Calculated properties

According to SCAN, orthorhombic Al4 Co1 Ir1 Rh1 (space group #38) (remark: doubtful: it includes the strain energy of another functional's geometry) has an enthalpy of mixing ΔH<sub>mix</sub> from the Cmmm end members IrRh<sub>2</sub>Al<sub>4</sub> and IrCo<sub>2</sub>Al<sub>4</sub> of 3.376 meV per atom.